Computed values

isolated NH3 molecule on free-standing 1L h-BN with an 16-atom pyrene-type pore whose 10 rim atoms are each bonded to one H, the two faces of the relaxed defect are inequivalent, one labelled upper
functional: rev-vdW-DF2 on r2SCAN+rVV10 geometries
remark: r2SCAN+rVV10 missed its lab check on the few such cases measured; partly strain, at r2SCAN+rVV10's lattice constant
barrier to pass through the sheet from its deepest physisorption well: 0.038 eV